DFT results

- Si(100)-(2×1):H with one H per dimer atom, etch step (*Si)2SiBr2 + HBr(g) → (*Si)SiBr3 + *SiH (HBr breaking the Si-Si back bond; once the site has reacted with 1 HBr), 1.18 nm² surface cell: HSE06-D3(BJ)//r2SCAN+rVV10 (remark: r2SCAN+rVV10 missed its lab check on barriers) activation barrier relative to the adsorbed reactants 1.46 eV, saddle-point energy relative to the separated-reactant asymptote 1.22 eV, reverse activation barrier 1.72 eV